Within PBEsol, CrFe2Al(110) surface (space group No. 123) (7.8 Å film) (remark: doubtful) is found to have a γ_surf of 2.74 J/m².